We ran HSE06+BSE on BeHF in No. 24 ((100) in-plane biaxial strain of -2%) and found that its Eb^exc of the direct-exciton ground state is 1.673 eV, its energy of the lowest optically active exciton is 6.380 eV and its RI at 589 nm (incl. excitons) is 1.574.